Calculated properties

Ir₄RuY₅ [P4/mmm], (110) surface, 4.8 Å slab; r2SCAN meta-GGA; mean distance to the nearest neighbour: 2.736 Å; distance between the film's outermost nuclei: 2.758 Å; shortest distance between two atoms: 2.593 Å
Pt₂MnZr, (100)-oriented film, approximately 8 Å thick, with Co on the outermost Mn sites; DFT (PBEsol); mean distance to the nearest neighbour: 2.587 Å; height between the outermost atoms: 5.893 Å; distance from a replaced site to the nearest atom of the rest of the film: 2.536 Å
PdCoRh₂Sc₄ [R3̄m], (101̄0) surface, 3.9 Å slab; r2SCAN meta-GGA; mean distance to the nearest neighbour: 2.494 Å; distance between the film's outermost nuclei: 3.096 Å; shortest distance between two atoms: 2.153 Å
Co₂RhIr [I4̄m2], (100) surface, 7.2 Å slab; r2SCAN meta-GGA; mean distance to the nearest neighbour: 2.534 Å; distance between the film's outermost nuclei: 5.536 Å; shortest distance between two atoms: 2.517 Å